Computed values

At the MACE-MPA-0 (machine-learned potential) level, LaGdCuO4 (space group I4mm) shows a Voigt–Reuss–Hill shear modulus of 56.46 GPa, a polycrystalline Young's modulus (Hill) of 148.7 GPa, a single-crystal elastic constant C11 of 240.0 GPa, a single-crystal elastic constant C12 of 132.8 GPa, a single-crystal elastic constant C13 of 70.25 GPa and a single-crystal elastic constant C33 of 209.8 GPa.
At the GGA-PBEsol level, a sheet of MoS2 (+1.6% uniaxial strain in its plane, at right angles to a shortest lattice vector) shows a wavenumber of the lowest-lying optical phonon at the Brillouin zone centre (negative if imaginary) of 282.6 cm-1.